Compound, Case, Functional, Remark, Result
α-cristobalite SiO2(101) with 4.9 NH2 per nm², "band of the Si-N stretch of NH2 bonded to Si (mixed with the motion of the slab's own bonds; one mode per cell) at the reacting site after the step N-H* + Hf(NEtMe)4 → N-Hf(NEtMe)3* + HNEtMe, 1.6 nm² cell", r2SCAN+rVV10, one of several forms of this termination; the product may have lower forms, mean length of the stretching bonds 1.684 Å; Cartesian force constant between the bond's two atoms (along the bond) 25.1 eV/Å²; share of the named motion in the band 61 %
"bare Si(100), with buckled dimers (p(2×2))", "band of the antisymmetric C-H stretch of CH2 bonded to C and N (the higher in wavenumber of 2 such; one mode per cell) at the reacting site after the step Hf(NEtMe)4 → Hf(NEtMe)3* + NEtMe*, 1.2 nm² cell", PBEsol, the product may have lower forms, mean length of the stretching bonds 1.111 Å